At the HSE06+D3(BJ) level, a neutral vacancy on the hafnium sublattice (V_Hf) (site 3 of 3) in Hf₃S₄Te₂ (P3m1) (36-atom supercell) (remark: doubtful: the cell, or its vacuum, may be too small for this result) shows a mean density of states in a window of roughly ±0.4 eV centred on E_F of 0.113 states/eV per atom.
According to r2SCAN, a neutral P vacancy (site 1 of 3) in InGa6P3Sb4 (Cm) (42-atom cell) has an avg. 1NN radial relaxation around the defect (+ outward, − inward) of -0.103 angstrom and a maximum host-atom displacement of 0.723 angstrom.
At the LDA level, the (101̄0) face of YRuCo₂Ga₄ (R3̄m) (4.7-Å-thick slab) (remark: doubtful) shows a vacuum work function of 3.94 eV.
According to PBEsol, CaNiSnGe₂ (Fmm2) has a mean density of states in a window of roughly ±0.4 eV centred on E_F of 0.365 states/eV per atom.
At the PBEsol level, V₃B₃C (Cmcm) shows a bulk elastic modulus of 295 GPa.
According to r2SCAN, the (110) surface of MgSc5Ir4 (P4/mmm) (4.4 Å film) (remark: doubtful) has a mean density of states in a window of roughly ±0.2 eV centred on E_F of 0.657 states/eV per atom.
According to r2SCAN, TiMoN₂ (P6₃/mmc) has a unit-cell edge length a of 2.862 angstrom and a c of 11.11 angstrom.
According to r2SCAN, substitutional cadmium on the tin site (Cd_Sn) in pyrochlore lanthanum stannate (on 1 of 8 sublattice sites) has a net μ_spin per cell of 2 μB and a largest on-site spin moment of 0.251 μB.
At the vdW-DF-C09 level, Sr₂La₂MgIn₃ (R3m) shows a mean density of states in a window of roughly ±0.4 eV centred on E_F of 0.761 states/eV per atom.
According to LDA, substitutional sulfur on the oxygen site (S_O) (site 2 of 3) in PbTiO₃ (lead(II) titanate) (C2/c) (on 1 of 24 sublattice sites) has a calculated widest DOS gap near the Fermi level E_F of 2.596 eV and a calculated electronic gap between occupied and empty levels of 2.596 eV.
According to HSE03, the (001) surface of Ti2Au (I4/mmm) (16.7 Å film) has a mean density of states in a window of roughly ±0.2 eV centred on E_F of 1.023 states/eV per atom.
At the HISS level, Sr₆Hf₆HO₁₇ (I422) shows a largest on-site spin moment of 0.067 μB.
At the PBEsol level, a thin film exposing the (100) face of SrAg₂GaS₄ (with a thickness of about 10 Å, orientation given in the ordered crystal's own axes) shows a unit-cell edge length a of 6.732 angstrom, a unit-cell edge length b of 7.395 angstrom, a mean nearest-neighbour distance of 2.399 angstrom and a distance between the outermost atomic planes of 9.380 angstrom.
According to PET-OMAD-S (machine-learned potential), CaAg₂GeS₄ (I222) has a heat of formation of -0.71 eV atom⁻¹.
At the r2SCAN+D3(BJ)-ATM level, substitutional molybdenum on the tin site (Mo_Sn) in SrSnO₃ (strontium tin oxide) (Imma) (on 1 of 8 sublattice sites) (remark: doubtful: differences from other cells or methods may come from unequal k-meshes, smearings or other settings) shows a largest on-site spin moment of 1.227 μB.
At the r2SCAN+SOC level, K₂Li₂ThS₄ (C2/m) shows a calculated band gap of 3.09 eV.